Simulation summary

* tetragonal CaPb3OSe3 in P4/mmm, (100) facet: r2SCAN+rVV10 (remark: perhaps lowered by a distortion) surface energy 0.20 J/m²
* rhombohedral BaIn2Sb2 in R-3m, (10-17) facet: r2SCAN+rVV10 surface energy 0.60 J/m²
* TlBiTe2 in R-3m, (21-34) surface: r2SCAN surface energy 0.26 J/m²
* tetragonal Cu3In2Ga3P2S6 in I-42m, (110) facet: r2SCAN+rVV10 surface energy 0.70 J/m²